hybrid DFT (HSE06) predicts that PtCu6Zn (space group P4/mmm) has a density of states within about 0.2 eV of the Fermi energy of 0.232 states/eV per atom.